Computed values

Crystal	System	Functional	Distance from Sr to O (the 6 nearest O) [Å]	Stretching force constant between Sr and O (the 6 nearest O) [eV/Å²]
cubic indium oxide	In-site Sr, S6-symmetric In site, charge -1	HSE06	2.41	3.4